{"formula": "Zr2GaAl5", "sg": "Immm, #71", "xc": "phonons alone in PBEsol, at 300 K", "electronic mean free path ℓ at room temperature [nm]": 18.3}
{"formula": "ThTl3", "sg": "Pm-3m, #221", "xc": "phonons alone in r²SCAN, at 300 K", "electronic mean free path ℓ at room temperature [nm]": 8.9}
{"formula": "NbTc", "sg": "Pm-3m, #221", "xc": "phonons alone in r²SCAN, at 300 K", "electronic mean free path ℓ at room temperature [nm]": 36.0}
{"formula": "Hf2PdSb3", "sg": "P-4m2, #115", "xc": "phonons alone in r²SCAN, at 300 K", "electronic mean free path ℓ at room temperature [nm]": 5.1}
{"formula": "BaZn2Al2", "sg": "I4/mmm", "xc": "phonons alone in PBEsol, at 300 K", "electronic mean free path ℓ at room temperature [nm]": 8.0}
{"formula": "KIrAs", "sg": "P4/nmm, #129", "xc": "phonons alone in PBEsol, at 300 K", "electronic mean free path ℓ at room temperature [nm]": 5.3}
{"formula": "LaYIrI", "sg": "P-3m1, #164", "xc": "phonons alone in PBEsol, at 300 K", "electronic mean free path ℓ at room temperature [nm]": 12.0}
{"formula": "LiPt2Al", "sg": "P4/mmm, #123", "xc": "phonons alone in PBEsol, at 300 K", "electronic mean free path ℓ at room temperature [nm]": 32.0}
{"formula": "Zr7Zn", "sg": "Fmm2, #42", "xc": "phonons alone in PBEsol, at 300 K", "electronic mean free path ℓ at room temperature [nm]": 1.4}
{"formula": "KZn4SnAs2", "sg": "P-6m2, #187", "xc": "phonons alone in PBEsol, at 300 K", "electronic mean free path ℓ at room temperature [nm]": 8.8}
{"formula": "titanium(II) sulfide (TiS)", "sg": "P63/mmc, #194", "xc": "phonons alone in PBEsol, at 300 K", "electronic mean free path ℓ at room temperature [nm]": 5.3}
{"formula": "lanthanum nickel carbide (LaNiC2)", "sg": "Amm2, #38", "xc": "phonons alone in r²SCAN, at 300 K", "electronic mean free path ℓ at room temperature [nm]": 2.4}